Within transition-state theory on ωB97M-V//r²SCAN+rVV10, the reaction BuSH → SBu* + H* (by S-H scission, opening one of the surface's Si-O bonds; BuSH = butanethiol) on a-SiO2 with 4.1 F/nm² (lateral cell area 1.45 nm², under 10 Pa of gas) (remark: r2SCAN+rVV10 missed its lab check on sticking probabilities; an unconfirmed saddle; one patch of a glass that a learned potential made; the slab has a lower form; with estimated vibrations) is found to have an Arrhenius activation energy at 250 °C, relative to the adsorbed state of 1.86 eV, a lg(k/s⁻¹) for the reaction starting from the adsorbed state, 250 °C of -5.5, a log10(k_rev/s⁻¹) at 250 °C of 0.3 and a lg(rf / s⁻¹) per site, reverse reaction excluded, T = 250 °C of -12.4.